First-principles data

compound; case; theory; remark; result
InGaZnO4 in the amorphous phase; "In atom (neighbours O at 2.13, 2.17, 2.19, 2.20 and 2.26 Å; H at 1.97 Å; nearest metal Zn at 3.14 Å; 1.97 Å from the defect) at an O vacancy holding one H (charge +1; as H on metal; the missing O was bonded to 3 In and 1 Ga; nearest metals In at 2.1 Å, In at 2.2 Å, Ga at 2.3 Å, In at 2.3 Å and Ga at 3.3 Å)"; LAK on r2SCAN geometries; "such values missed their lab check, which had only other elements; a learned potential made the glass"; "¹¹⁵In nuclear quadrupole coupling constant (C_Q) -111 MHz; asymmetry parameter of the nuclear quadrupole interaction 0.16"
gas-phase reaction MoOF4 + Si(CH3)(OSiH3)3 → Mo(OSi(OSiH3)3)(CH3)F4; "second reactant: a molecular model of a methyl; surface modeled: a low-k organosilicate"; transition-state theory with Eckart tunneling on PBE0-D3(BJ)//ωB97X-D3(BJ); not checked against measurements; "common logarithm of the high-pressure limiting rate coefficient in cm³ molecule⁻¹ s⁻¹ at 100 °C -45.2; common logarithm of the high-pressure limiting rate coefficient in cm³ molecule⁻¹ s⁻¹ at 200 °C -39.0; common logarithm of the high-pressure limiting rate coefficient in cm³ molecule⁻¹ s⁻¹ at 300 °C -35.0; common logarithm of the high-pressure limiting rate coefficient in cm³ molecule⁻¹ s⁻¹ at 400 °C -32.1"
perovskite-type SrZrO3; (001)-oriented film under -2% biaxial strain, space group P21/m; HSE06 on r2SCAN+rVV10 geometries; not checked against measurements; calculated band gap 5.4 eV
acac-release step SiH2OC(CH3)(CHC(CH3)(O))* ⟶ acac* + SiH2* at the Ru(10-15) surface; acac: acetylacetonate; harmonic transition-state theory on r2SCAN+rVV10//rev-vdW-DF2; "the same calculation in rev-vdW-DF2 missed its lab check on barriers; only an estimate, as no saddle converged"; "log10(kf/s⁻¹) at 200 °C 9.0; log10(kf/s⁻¹) at 300 °C 9.8; log10(kf/s⁻¹) at 400 °C 10.3; log10 of the reverse reaction rate per site in s⁻¹ at unit coverages and 300 °C 9.0"
ZnCl2 + HCOOH → Zn(HCOO)Cl + HCl (gas-phase protonolysis); -; ωB97X-D3(BJ); -; "reaction entropy change ΔS at 298 K and a pressure of 1 bar -9.2 J/(mol K); ΣZPE(products) − ΣZPE(reactants) -12.1 kJ/mol"
α-cristobalite SiO2(101) slab with single (Q3) silanols at a coverage of 4.9 nm⁻²; "N atom (in CHNO; bonded to H and C, and to Si of the surface) of reacted HNCO (turned into CH2NO2 (with OH from the slab, on Si)), θ = 0.61 nm⁻²"; r2SCAN ΔSCF on r2SCAN+rVV10 geometries; "its lab check passed, but had no case like this; other products may be lower"; N 1s core ionization energy (relative to the vacuum level of the surface with no adsorbate, calibrated using one experimental peak) 405.31 eV
formation of [Cu(CN)(H2O)3] from [Cu(H2O)4]⁺ and CN⁻ in aqueous solution with loss of H2O; ligand, in any protonation state: cyanide; ωB97M-V/SMD//B3LYP-D4 with 12 explicit outer waters; "this method missed its lab check; the method's mean absolute error on like measurements is 1.8 log units"; "base-10 logarithm of the binding constant K at 25 °C 13.2; standard Gibbs free energy of reaction at 25 °C -75.5 kJ/mol"
CO adsorption on chlorinated monoclinic HfO2(-111) bearing 2.3 μ1-Cl and 6.9 μ2-Cl per nm²; coverage 0.76 × 10¹⁴ cm⁻², molecular state; r2SCAN+rVV10; not checked against measurements; adsorption energy (negative if bound) -0.15 eV
amorphous indium zinc oxide with an atomic In:Zn ratio of 2:1; Zn atom (bonded to 4 O at 1.96 to 2.10 Å), pristine structure from quench run 2; r2SCAN with semicore states; "such values missed their lab check; a learned potential made the glass"; ⁶⁷Zn quadrupolar coupling constant C_Q 30.5 MHz
amorphous gallium zinc oxide with an atomic Ga:Zn ratio of 1:1; "Ga atom (neighbours O at 1.84, 1.84, 1.84 and 1.86 Å; nearest metal Zn at 3.08 Å; 4.78 Å from the defect) at an O vacancy holding two H (charge +1; as H2; the missing O was bonded to 2 Ga and 2 Zn; nearest metals Ga at 1.9 Å, Zn at 2.4 Å, Zn at 3.0 Å, Zn at 3.0 Å and Ga at 3.1 Å)"; LAK on r2SCAN geometries; "a learned potential made the glass; this form is never the stable one in HSE06"; "atomic s spin population ρs in the PAW sphere 0.013 electrons; p spin population ρp inside the atom's PAW sphere 0.009 electrons; d component of the site-projected spin magnetisation (PAW sphere) 0.001 electrons"
gas-phase ion-pair formation e⁻ + Nb(NtBu)(OH)3 → Nb(NtBu)(OH)2⁺ + OH⁻ + e⁻; -; PBE0-D3(BJ)//ωB97X-D3(BJ); not checked against measurements; thermochemical threshold at 0 K 10.06 eV
propene adsorbed on bare Cu(111); coverage 1.14 × 10¹⁴ cm⁻², molecular state; rev-vdW-DF2; -; shortest bond from adsorbate C to surface Cu 2.30 angstrom